Calculations on an O atom (bonded to 1 In and 2 Ga; 3.91 Å from the defect) at interstitial H (charge -1; as H on metal; nearest metals Ga at 1.7 Å, In at 2.0 Å, In at 2.7 Å, Ga at 3.1 Å and Ga at 3.1 Å) in a-InGaZnO4 (cooling rate 270 K/ps) with HSE06 on r2SCAN geometries (remark: such values missed their lab check; a learned potential made the glass; usually not the lowest form at this charge) yield a ¹⁷O quadrupole coupling C_Q (eQV_zz/h) of 5.91 MHz. With LAK on r2SCAN geometries, we obtain for an O atom (bonded to 1 In and 2 Ga; 2.98 Å from the defect) at interstitial H (charge -1; as H on metal; nearest metals Ga at 1.5 Å, Ga at 2.2 Å, Ga at 2.8 Å, Ga at 3.1 Å and Ga at 3.7 Å) in amorphous In-Ga-O with In:Ga = 1:2 (remark: such values missed their lab check; a learned potential made the glass; usually not the lowest form at this charge; includes a lasting rearrangement of the glass) a ¹⁷O quadrupole coupling C_Q (eQV_zz/h) of 3.80 MHz. With r2SCAN, we obtain for an O atom (bonded to 2 In and 2 Zn; 3.40 Å from the defect) at interstitial H (charge -1; as a hydroxyl; nearest metals Zn at 2.3 Å, Ga at 2.5 Å, In at 2.5 Å, Zn at 2.7 Å and Ga at 2.8 Å) in In-Ga-Zn oxide (amorphous, 4:1:1 metal atomic ratio) (remark: such values missed their lab check; a learned potential made the glass; it may ionize in a larger cell; metals trap two of the electrons, and in HSE06 such forms are almost never as stable as charge +1) a ¹⁷O quadrupole coupling C_Q (eQV_zz/h) of 1.35 MHz and a quadrupole asymmetry parameter η of 0.53. Calculations on an O atom (bonded to 1 In and 3 Zn; 2.55 Å from the defect) at an O vacancy holding two H (charge 0; as two H on metals; the missing O was bonded to 2 In and 2 Zn; nearest metals Zn at 2.1 Å, Zn at 2.2 Å, In at 2.2 Å, In at 2.5 Å and Zn at 3.5 Å) in In-Ga-Zn oxide (amorphous, 1:1:2 metal atomic ratio) with HSE06 on r2SCAN geometries (remark: such values missed their lab check; a learned potential made the glass) yield a ¹⁷O quadrupole coupling C_Q (eQV_zz/h) of -0.98 MHz. Calculations on an O atom (bonded to 1 In, 1 Ga and 2 Zn; 2.72 Å from the defect) at interstitial H (charge +1; as a hydroxyl; nearest metals Zn at 2.4 Å, In at 2.4 Å, Zn at 2.5 Å, Zn at 2.7 Å and Zn at 2.7 Å) in amorphous In-Ga-Zn oxide (In:Ga:Zn = 1:3:2) with HSE06 on r2SCAN geometries (remark: such values missed their lab check; a learned potential made the glass; the sign means little, as η is near 1) yield a ¹⁷O quadrupole coupling C_Q (eQV_zz/h) of -2.93 MHz. With HSE06 on r2SCAN geometries, we obtain for an O atom (of a hydroxyl; neighbours Ga at 1.88 Å (which has 4 O), Zn at 2.03 Å (4 O), Zn at 2.14 Å (6 O); H at 1.020 Å; 1.02 Å from the defect) at interstitial H (charge +1; as a hydroxyl; nearest metals Ga at 2.3 Å, Ga at 2.3 Å, Zn at 2.7 Å, In at 2.8 Å and Zn at 3.0 Å) in In-Ga-Zn oxide (amorphous, 2:1:2 metal atomic ratio) (remark: such values missed their lab check; a learned potential made the glass; the sign means little, as η is near 1) a ¹⁷O quadrupole coupling C_Q (eQV_zz/h) of 3.62 MHz and a quadrupole asymmetry parameter η of 0.90. Calculations on an O atom (bonded to 2 In, 1 Ga and 1 Zn; 2.85 Å from the defect) at an O vacancy (charge +2; the missing O was bonded to 1 In, 1 Ga and 2 Zn; nearest metals Zn at 2.0 Å, Zn at 2.3 Å, In at 2.6 Å, Ga at 2.9 Å and Ga at 3.2 Å) in In-Ga-Zn oxide (amorphous, 5:1:3 metal atomic ratio) with HSE06 on r2SCAN geometries (remark: such values missed their lab check; a learned potential made the glass; includes a lasting rearrangement of the glass; the sign means little, as η is near 1) yield a ¹⁷O quadrupole coupling C_Q (eQV_zz/h) of -2.47 MHz. With HSE06 on r2SCAN geometries, we obtain for an O atom (bonded to 1 In, 1 Ga and 2 Zn at 1.90 to 2.14 Å) in In-Ga-Zn oxide (amorphous, 4:2:3 metal atomic ratio) (defect-free, quenched sample 3) (remark: such values missed their lab check; a learned potential made the glass) a ¹⁷O quadrupole coupling C_Q (eQV_zz/h) of 1.55 MHz. With LAK on r2SCAN geometries, we obtain for an O atom (of a hydroxyl; neighbours Ga at 1.96 Å (which has 4 O), Ga at 2.20 Å (5 O), In at 2.37 Å (5 O); H at 0.976 Å; 0.98 Å from the defect) at interstitial H (charge -1; as a hydroxyl; nearest metals Ga at 2.5 Å, Ga at 2.6 Å, In at 2.8 Å, Ga at 3.1 Å and Ga at 3.1 Å) in In-Ga-Zn oxide (amorphous, 2:1:1 metal atomic ratio) (remark: such values missed their lab check; a learned potential made the glass; it may ionize in a larger cell; metals trap two of the electrons, and in HSE06 such forms are almost never as stable as charge +1; includes a lasting rearrangement of the glass) a ¹⁷O quadrupole coupling C_Q (eQV_zz/h) of -6.50 MHz and a quadrupole asymmetry parameter η of 0.06. Calculations on an O atom (bonded to 2 In, 1 Ga and 1 Zn; to 1 In, 1 Ga and 1 Zn without the defect; 2.54 Å from the defect) at an O vacancy holding one H (charge -1; as H on metal; the missing O was bonded to 1 In and 2 Ga; nearest metals Ga at 1.5 Å, In at 1.6 Å, Ga at 2.3 Å, Ga at 3.3 Å and Zn at 3.6 Å) in In-Ga-Zn oxide (amorphous, 1:4:1 metal atomic ratio) with LAK on r2SCAN geometries (remark: such values missed their lab check; a learned potential made the glass; metals trap two of the electrons, and in HSE06 such forms are almost never as stable as charge +1) yield a ¹⁷O quadrupole coupling C_Q (eQV_zz/h) of -3.82 MHz. Calculations on an O atom (bonded to 2 In and 2 Zn at 1.95 to 2.21 Å) in In-Ga-Zn oxide (amorphous, 3:1:2 metal atomic ratio) (defect-free, quenched sample 3) with LAK on r2SCAN geometries (remark: such values missed their lab check; a learned potential made the glass) yield a ¹⁷O quadrupole coupling C_Q (eQV_zz/h) of 0.71 MHz. With r2SCAN, we obtain for an O atom (bonded to 2 Ga and 1 Zn at 1.84 to 1.99 Å) in amorphous Ga-Zn-O with Ga:Zn = 2:1 (defect-free, quenched sample 1) (remark: such values missed their lab check; a learned potential made the glass) a ¹⁷O quadrupole coupling C_Q (eQV_zz/h) of 5.51 MHz and a quadrupole asymmetry parameter η of 0.55. With HSE06 on r2SCAN geometries, we obtain for an O atom (bonded to 2 Ga and 1 Zn; 3.84 Å from the defect) at interstitial H (charge +1; as a hydroxyl; nearest metals Ga at 2.4 Å, In at 2.6 Å, In at 2.7 Å, In at 3.0 Å and Ga at 3.3 Å) in amorphous In-Ga-Zn oxide (In:Ga:Zn = 2:2:1) (remark: such values missed their lab check; a learned potential made the glass; includes a lasting rearrangement of the glass) a ¹⁷O quadrupole coupling C_Q (eQV_zz/h) of 5.65 MHz. With HSE06 on r2SCAN geometries, we obtain for an O atom (bonded to 2 In and 2 Ga; 3.63 Å from the defect) at an O vacancy holding one H (charge +1; as H on metal; the missing O was bonded to 1 In and 3 Ga; nearest metals Ga at 2.0 Å, In at 2.3 Å, Ga at 2.4 Å, Ga at 2.9 Å and In at 3.6 Å) in amorphous In-Ga-O with In:Ga = 1:5 (remark: such values missed their lab check; a learned potential made the glass) a ¹⁷O quadrupole coupling C_Q (eQV_zz/h) of 3.87 MHz.